DFT-PBEsol predicts that ordered Sn0.25Si0.25Ge0.5 (P63mc) ((0001)-plane biaxial strain: +1.6%) has a unit-cell edge length a of 4.189 angstrom, a lattice parameter c of 13.47 angstrom, a D_calc of 4.738 g/cm3, a mean nearest-neighbor separation of 2.496 angstrom, a shortest Ge nearest-neighbour distance of 2.433 angstrom and a longest Ge–X distance (X = first-shell neighbor) of 2.640 angstrom. PBE+D3(BJ) gives Zn2AsBr (R3m) a unit-cell edge length a of 4.128 angstrom, a lattice parameter c of 20.36 angstrom, a D_calc of 4.735 g/cm3 and a mean nearest-neighbor separation of 2.443 angstrom. PBE+D3(BJ) predicts that VSn4S9Se (P3m1) has a unit-cell edge length a of 3.609 angstrom, a lattice parameter c of 28.83 angstrom, a D_calc of 4.562 g/cm3 and a mean nearest-neighbor separation of 2.545 angstrom. DFT-PBEsol predicts that a sheet of MnBi2S4 (manganese bismuth sulfide) has a unit-cell edge length a of 3.880 angstrom, a mean nearest-neighbor separation of 2.649 angstrom and a thickness between the outermost atoms of 9.517 angstrom. DFT-PBE predicts that ordered MnCoSi0.75Sn0.25 (Pm) has a unit-cell edge length a of 5.800 angstrom, a lattice parameter b of 3.752 angstrom, a lattice parameter c of 7.100 angstrom and an angle between the a and c axes of the conventional cell of 92.30 deg. PBE+U gives La2VO5 (lanthanum vanadium oxide) (I4/m) a unit-cell edge length a of 8.891 angstrom and a lattice parameter c of 6.060 angstrom. DFT-PBEsol predicts that Co3NiSi8 (cobalt nickel silicide) (Cmmm) ((001)-plane biaxial strain: -1.5%) has a unit-cell edge length a of 7.426 angstrom, a lattice parameter b of 10.49 angstrom, a lattice parameter c of 3.808 angstrom, a D_calc of 5.154 g/cm3, a mean nearest-neighbor separation of 2.275 angstrom and a shortest Co nearest-neighbour distance of 2.267 angstrom. DFT-PBEsol gives intermetallic Co3Ni4Cu3 (P3m1) a unit-cell edge length a of 2.467 angstrom, a lattice parameter c of 20.22 angstrom, a D_calc of 9.382 g/cm3, a mean nearest-neighbor separation of 2.439 angstrom, a shortest Co nearest-neighbour distance of 2.396 angstrom and a longest Co–X distance (X = first-shell neighbor) of 2.528 angstrom. DFT-PBEsol gives In3Ga2P3As2 (R3m) (at 2 GPa) a unit-cell edge length a of 4.053 angstrom, a lattice parameter c of 49.87 angstrom, a D_calc of 5.103 g/cm3, a mean nearest-neighbor separation of 2.466 angstrom, a shortest In nearest-neighbour distance of 2.502 angstrom and a longest In–X distance (X = first-shell neighbor) of 2.547 angstrom. DFT-PBE predicts that Mo5Ge3 (I4/mcm) (+1.6% biaxial strain in the (001) plane) has a unit-cell edge length a of 10.05 angstrom, a lattice parameter c of 4.935 angstrom, a D_calc of 9.296 g/cm3, a mean nearest-neighbor separation of 2.591 angstrom, a shortest Ge nearest-neighbour distance of 2.468 angstrom and a longest Ge–X distance (X = first-shell neighbor) of 2.817 angstrom. In experiments on unstrained Mo5Ge3 (W5Si3 type, I4/mcm), a = 9.837, c = 4.973 Å. DFT-r2SCAN predicts that ordered Si1.5Ge0.5C (Cm) ((001)-plane biaxial strain: +1.5%) has a unit-cell edge length a of 12.28 angstrom, a lattice parameter b of 3.343 angstrom, a lattice parameter c of 8.216 angstrom, a D_calc of 3.711 g/cm3, a mean nearest-neighbor separation of 1.986 angstrom and a shortest Si nearest-neighbour distance of 1.875 angstrom. DFT-PBEsol gives MgScAlO4 (magnesium scandium aluminum oxide) (R3m) a unit-cell edge length a of 3.242 angstrom, a lattice parameter c of 24.84 angstrom, a D_calc of 3.531 g/cm3, a mean nearest-neighbor separation of 1.929 angstrom, a shortest Al nearest-neighbour distance of 1.853 angstrom and a longest Al–X distance (X = first-shell neighbor) of 1.872 angstrom. DFT-PBEsol gives marcasite-type CoSb2 ((010)-plane biaxial strain: -1%) a unit-cell edge length a of 5.490 angstrom, a lattice parameter b of 6.356 angstrom, a lattice parameter c of 3.313 angstrom, a D_calc of 8.689 g/cm3, a mean nearest-neighbor separation of 2.509 angstrom and a shortest Co nearest-neighbour distance of 2.509 angstrom. In the lab, unstrained CoSb2 (arsenopyrite, P21/c) shows a density of 8.37 g/cm³ (298 K). DFT (LDA) predicts that B1 PbTe has a unit-cell edge length a of 6.390 angstrom, a D_calc of 8.524 g/cm3, a mean nearest-neighbor separation of 3.195 angstrom, a shortest Te nearest-neighbour distance of 3.195 angstrom and a longest Te–X distance (X = first-shell neighbor) of 3.195 angstrom. As measured, it has a = 6.46 Å (cubic, 298 K) and a density of 8.16 g/cm³ (given as specific gravity). DFT-PBEsol predicts that Pd3NiGe4 (palladium nickel germanide) (Pm) (at p = 5 GPa) has a unit-cell edge length a of 5.572 angstrom, a lattice parameter b of 3.504 angstrom, a lattice parameter c of 6.029 angstrom, a D_calc of 9.429 g/cm3, a mean nearest-neighbor separation of 2.418 angstrom and a shortest Ge nearest-neighbour distance of 2.388 angstrom. rev-vdW-DF2 predicts that ordered W0.25Mo0.75Te2 (P-6m2) (uniaxially strained by +1% along [0001]) has a unit-cell edge length a of 3.532 angstrom, a lattice parameter c of 28.43 angstrom, a D_calc of 8.069 g/cm3, a mean nearest-neighbor separation of 2.733 angstrom, a shortest Mo nearest-neighbour distance of 2.732 angstrom and a longest Mo–X distance (X = first-shell neighbor) of 2.732 angstrom.